Calculated properties

Task: estimate the SCAN result for Na3LiMn2Br4Cl4 in No. 6 (remark: doubtful: it includes the strain energy of another functional's geometry).
Answer: Li2MnBr2Cl2–Na2MnBr2Cl2 mixing energy (Pmm2 endmembers as reference) 3.282 meV atom⁻¹

Q: What does SCAN give for NaLiMnBr2Cl2 in No. 6 (remark: doubtful: it includes the strain energy of another functional's geometry)?
A: The Li2MnBr2Cl2–Na2MnBr2Cl2 mixing energy (Pmm2 endmembers as reference) is -1.748 meV atom⁻¹.